Simulation summary

| Crystal | Symmetry | Case | Method | Remark | Result |
|---|---|---|---|---|---|
| quartz (silica) | P3$_2$21, #154 | Si-site Ag | DFT (r2SCAN) | the spin is unsure | Ag site-projected magnetic moment inside the PAW augmentation sphere, defect charge 0 0.20 Bohr magnetons; Ag site-projected magnetic moment inside the PAW augmentation sphere, defect charge -2 0.49 Bohr magnetons |
| MgO | Fm-3m | interstitial Ag | DFT (r2SCAN) | the spin is unsure; a lower state may be missing | Ag site-projected magnetic moment inside the PAW augmentation sphere, defect charge 0 0.16 Bohr magnetons |